Simulation summary

ordered Cd0.5Zn0.5O in P3m1 (on the lattice of MgZnO2) was studied in PBEsol, where its avg. NN distance r_NN equals 1.961 Å and its mean Cd-site bond distance (CN = 4) equals 2.064 Å. Within PBE, SiTi in I-4m2 (on the lattice of SiSn) is found to have an avg. NN distance r_NN of 2.784 Å and a mean Ti-site bond distance (CN = 6) of 2.877 Å. Mg2Zn2S3Se in Amm2 (+2% biaxial strain in the (100) plane, other dimensions held) was studied in PBE, where its avg. NN distance r_NN equals 2.445 Å, its minimum distance from S to its nearest neighbors equals 2.412 Å and its longest S–neighbour distance in the first coordination sphere equals 2.522 Å. Within PBEsol, HfSn2SiO8 in Cmm2 (-2.25% uniaxial strain along [010], other dimensions held) is found to have an avg. NN distance r_NN of 1.897 Å, a minimum distance from Si to its nearest neighbors of 1.795 Å and a longest Si–neighbour distance in the first coordination sphere of 1.823 Å. VN in P-6m2 (on the lattice of TaN) was studied in PBE, where its avg. NN distance r_NN equals 2.238 Å and its mean V-site bond distance (CN = 6) equals 2.238 Å. Within PBEsol, MgAu2P in Pnma (on the lattice of MgNi2P) is found to have an avg. NN distance r_NN of 2.444 Å and a mean Au-site bond distance (CN = 11) of 2.590 Å. InGaAl2O6 in Cm (+4.5% biaxial strain in the (010) plane, other dimensions held) was studied in PBEsol, where its avg. NN distance r_NN equals 1.893 Å, its minimum distance from O to its nearest neighbors equals 1.802 Å and its longest O–neighbour distance in the first coordination sphere equals 2.248 Å. Within PBE, C15b ZrNi5 (+2.4% biaxial strain in the (111) plane, other dimensions held) is found to have an avg. NN distance r_NN of 2.513 Å, a minimum distance from Ni to its nearest neighbors of 2.373 Å and a longest Ni–neighbour distance in the first coordination sphere of 2.963 Å. Within PBEsol, Sr3HfZrO7 in I4mm (on the lattice of Sr3HfTiO7) is found to have an avg. NN distance r_NN of 2.135 Å and a mean Zr-site bond distance (CN = 6) of 2.023 Å. Within PBEsol, Mg3Sb2 in P-3m1 (on the lattice of Mg3Bi2) is found to have an avg. NN distance r_NN of 2.931 Å and a mean Sb-site bond distance (CN = 7) of 3.013 Å. Within PBEsol, AgCu2Bi in F-43m (on the lattice of AgCu2Sn) is found to have an avg. NN distance r_NN of 2.721 Å and a mean Bi-site bond distance (CN = 8) of 2.721 Å. Within PBE, CoF3 in R-3c (+5.4% shear strain between [11-20] and [0001]) (remark: doubtful) is found to have an avg. NN distance r_NN of 1.885 Å, a minimum distance from Co to its nearest neighbors of 1.866 Å and a longest Co–neighbour distance in the first coordination sphere of 1.919 Å.